Computed values

We ran r2SCAN on H on O's site in monoclinic ZrO2 [P21/c] (on the 4e site with 3 Zr + 1 O neighbours at a mean 2.21 Å) and found that its unpaired electron count at charge +1 is 0.0, its unpaired electron count at charge 0 is 1 and its unpaired electron count at charge -1 is 0.0.
We ran HISS + one-dimensional multiphonon theory with HSE06 coupling on an iridium atom occupying a silicon lattice site (IrSi) in 4H-carborundum (Si_h site, net magnetic moment 0 μB when the charge is +1 and 1 μB when it is 0) (remark: from an extrapolated curve; other routes probably dominate; such values missed their lab check badly, and real capture can be far faster) and found that its σ_n(T = 300 K) for direct multiphonon capture of an electron at a defect of charge +1 is 2.9e-20 cm².
When an oxygen vacancy close to the interface between amorphous Al2O3 and (-201) β-Ga2O3 (5.4 Å into the amorphous Al2O3 from interface 2, at a site bonded to 3 Al, Fermi level at the VBM of β-Ga2O3, against O2 molecules) is calculated with HISS (remark: one site in one model; not converged with the cell's size; not checked against measurements), the formation energy for a defect charge of +1 is 1.54 eV.
When the gas-phase dissociative ionization e⁻ + CF2Cl → CFCl⁺ + F + 2 e⁻ is calculated with ωB97M-V//ωB97X-D3(BJ) (remark: not checked against measurements), the thermodynamic threshold energy at 0 K is 14.04 eV.
We ran LAK with a full core hole on r2SCAN geometries on an O atom (neighbours Zn at 1.94 Å (which has 4 O), In at 2.01 Å (5 O), In at 2.10 Å (6 O), Zn at 2.19 Å (4 O); 2.2 Å from the defect) at an O vacancy (charge +2; the missing O was bonded to 2 In, 1 Ga and 1 Zn; nearest metals Zn at 2.1 Å, In at 2.4 Å, Ga at 2.5 Å, In at 2.7 Å and Zn at 3.3 Å) in amorphous mixed oxide of indium, gallium and zinc in the atomic proportions 3:1:1 (remark: such values missed their lab check; a learned potential made the glass; includes a lasting rearrangement of the glass) and found that its defect-induced shift of the same atom's O K-edge onset is 0.14 eV and its defect-induced shift of the same atom's O K-edge absorption centroid is -0.08 eV.
When palladium cluster containing 6 atoms, supported on tungsten(110) (lowest-energy isomer identified, without surface reaction) is calculated with RPBE (remark: the same calculation in r2SCAN+rVV10 missed its lab check; this method wrongly makes the bulk metal magnetic), the formation energy per metal atom (reference: bulk metal) is -0.92 eV.
When an O atom (bonded to 1 Ga and 2 Zn; 3.26 Å from the defect) at an O vacancy (charge 0; the missing O was bonded to 4 Zn; nearest metals Zn at 1.4 Å, Zn at 1.9 Å, Zn at 1.9 Å, Ga at 3.3 Å and Zn at 3.5 Å) in non-crystalline Ga-Zn oxide of metal composition Ga:Zn = 1:5 is calculated with HSE06 on r2SCAN geometries (remark: such values missed their lab check; a learned potential made the glass), the oxygen-17 quadrupolar coupling C_Q is 5.30 MHz.
We ran RPBE//r2SCAN+rVV10 on the etch step (*Si)2(*SiCl)SiCl → the surface without it + SiCl2(g) (SiCl2 leaving, with its neighbour's Cl; once the site has reacted with 1 Cl2) on bare Si(100), with buckled dimers (p(2×2)) (1.18 nm² cell) (remark: r2SCAN+rVV10 missed its lab check on desorption; for the first to leave a perfect terrace) and found that its energy of reaction with the products at infinite separation is 4.18 eV and its reaction energy of the product desorption step is 1.87 eV.
We ran HSE06 on interstitial H in the near-interface region of the Al2O3/GaN(0001) system (in GaN, 2.5 Å from the Ga-face GaN(0001)/Al2O3 interface (no. 1), bonded to 1 N for q = +1 and 2 Ga for q = -1) (remark: one site in one model) and found that its net spin moment of the cell at charge -1 is 0.00 μB, its shortest bond length of the H atom, to Ga, charge state -1 is 1.817 Å and its IAO atomic charge of H for the defect in charge state -1 is -0.25 e.
When atomic H adsorbed on Si-terminated CoSi2(111) precovered with 4.0 (Cp) per nm² (surface cell area 1.49 nm²) is calculated with RPBE//rev-vdW-DF2 (remark: the same calculation in rev-vdW-DF2 missed its lab check on clean surfaces; the clean surface's cell may differ in width), the change in adsorption energy relative to the clean surface (positive = weaker binding) is -0.06 eV.
When a Zn atom (bonded to 5 O at 1.90 to 2.16 Å; 6.9 Å into the amorphous In3GaZn2O8 from the interface) in a stack of a-HfO2/a-In3GaZn2O8 stack is calculated with HSE06 ΔSCF (remark: atoms' shifts narrowly missed their lab check; one small model of the interface), the zinc 2p binding energy minus its average over the interior of the amorphous In3GaZn2O8 layer is -0.19 eV.
When the ligand transfer F* + AlCl(CH3)2 → CH3* + AlFCl(CH3), which hands CH3 to a top Y atom (originally bonded to 8 F) on (010) surface of YF3 (1.66 nm² surface cell) is calculated with ωB97M-V//r2SCAN+rVV10 (remark: not checked against measurements), the adsorption energy before reaction (negative if bound) is -1.56 eV, the energy of reaction between the separated reactants and the separated products is 0.96 eV, the ΔE from separated reactants to adsorbed products, prior to desorption is -1.18 eV and the reaction energy of the product desorption step is 2.14 eV.
When Ru in place of one Ti atom 0.6 Å below the Si/Ti-terminated C54-TiSi2(131) surface (axes a < b < c) is calculated with r2SCAN+rVV10 on rescaled rev-vdW-DF2 geometries (remark: the same calculation in rev-vdW-DF2 missed its lab check on pure metals), the reaction energy ΔE for host + Ru(s) → Ru-substituted host + Ti(s) is -0.27 eV and the energy change on moving the impurity to this site from an equivalent site 4.6 Å below the surface is -0.58 eV.
We ran LDA on the polar Pca2₁ phase of HfO2 with 6.25 cat.% Sn (cell and ions relaxed to zero stress, single Hf30Sn2O64 SQS cell) and found that its direction-averaged clamped-strain static permittivity is 21.0, its long-axis (a) static dielectric constant, strain-clamped is 18.7, its κ along b (static, fixed strain) is 23.0 and its static k value along the polar c axis at fixed strain is 21.2.
We ran optB88-vdW//rev-vdW-DF2 on HMe-amd adsorbed on Si-terminated NiSi2(111) (HMe-amd: N,N'-dimethylacetamidine) (remark: the same calculation in rev-vdW-DF2 missed its lab check on binding energies) and found that its harmonic ΔG_ads at 200 °C, 10 Pa is -0.08 eV, its harmonic ΔG_ads at 300 °C, 10 Pa is 0.20 eV and its harmonic ΔG_ads at 400 °C, 10 Pa is 0.48 eV.
We ran RPBE ΔSCF on r2SCAN+rVV10 geometries on a surface Ru atom (bonded to 9 Ru, and to Cl of the adsorbate; 1.2 Å below the adsorbate-free surface's top heavy atom; one of 2 alike) beside reacted SOCl2 (split into OS (on Ru) and 2 × Cl (on Ru)) on Ru(0001)-(2×2) with 0.25 ML of O in hcp sites (0.99 nm⁻² coverage) (remark: other products may be lower) and found that its Ru 3d5/2 BE (vs. E_F, one-point calibration to experiment) is 279.65 eV and its Ru 3d5/2 core-level shift with respect to the substrate line is -0.35 eV.